Calculated properties

Sc4MnPd2Zn (space group #166) by DFT-r2SCAN -> calculated density 6.129 g/cc, ⟨dNN⟩ 2.743 Å, lattice parameter a 4.614 Å, cell parameter along the c axis 22.61 Å, mean distance d_avg of the 8 nearest atoms from the Mn site 2.771 Å
Nb3TeSe5 (space group #8) by r2SCAN+D3(BJ) -> calculated density 6.512 g/cc, ⟨dNN⟩ 2.571 Å, lattice parameter a 13.88 Å, b 3.502 Å, cell parameter along the c axis 8.918 Å, lattice angle β of the conventional cell 109.5 deg
BeCu2SiSe4 (space group #38) by DFT-r2SCAN -> calculated density 5.035 g/cc, ⟨dNN⟩ 2.291 Å
CaTiN2 (space group P3m1) by DFT-r2SCAN -> calculated density 3.795 g/cc, ⟨dNN⟩ 2.141 Å, lattice parameter a 3.171 Å, cell parameter along the c axis 5.825 Å, mean distance d_avg of the 4 nearest atoms from the Ca site 2.282 Å
Ta2Mo8AlNi (space group P-1) by DFT-r2SCAN -> calculated density 10.80 g/cc, ⟨dNN⟩ 2.663 Å, lattice parameter a 5.159 Å, b 6.375 Å, cell parameter along the c axis 6.872 Å, mean distance d_avg of the 14 nearest atoms from the Ta site 2.924 Å
AgAuZnGeTe4 (space group #82) by DFT-r2SCAN -> calculated density 6.528 g/cc, ⟨dNN⟩ 2.677 Å, lattice parameter a 6.172 Å, cell parameter along the c axis 12.73 Å, mean distance d_avg of the 4 nearest atoms from the Au site 2.712 Å
Hg3STe2 (space group Imm2) by DFT-r2SCAN -> calculated density 7.641 g/cc, lattice parameter a 4.515 Å, cell parameter along the c axis 6.311 Å, mean distance d_avg of the 4 nearest atoms from the Hg site 2.761 Å
Ga3B5N5As3 (space group P3m1) by r2SCAN+rVV10 -> calculated density 4.963 g/cc, ⟨dNN⟩ 1.915 Å, lattice parameter a 2.828 Å, cell parameter along the c axis 26.96 Å, average distance from the Ga site to its first coordination shell 2.480 Å
Cd7SSe5Te (space group #160) by DFT-r2SCAN -> calculated density 6.816 g/cc, ⟨dNN⟩ 2.833 Å, lattice parameter a 4.033 Å, cell parameter along the c axis 69.60 Å, mean distance d_avg of the 6 nearest atoms from the Cd site 2.859 Å
Bi2Se2Te (space group R3m) by r2SCAN+D3(BJ) -> calculated density 7.577 g/cc, ⟨dNN⟩ 2.971 Å, lattice parameter a 4.223 Å, cell parameter along the c axis 29.95 Å, minimum Bi–neighbor distance d_min 2.873 Å; vs experimental value: Bi2Se2Te (tetradymite structure, R-3m): density = 7.94 g/cm³ (from X-ray cell)
Sc4PTeSeS (space group P2/m) by DFT-r2SCAN -> calculated density 4.555 g/cc, ⟨dNN⟩ 2.657 Å, lattice parameter a 6.630 Å, b 3.834 Å, cell parameter along the c axis 6.821 Å, lattice angle β of the conventional cell 109.1 deg
VMoCo8 (space group P4/m) by DFT-r2SCAN (remark: doubtful) -> calculated density 8.944 g/cc, ⟨dNN⟩ 2.486 Å, lattice parameter a 5.677 Å, cell parameter along the c axis 3.563 Å, mean distance d_avg of the 12 nearest atoms from the Co site 2.530 Å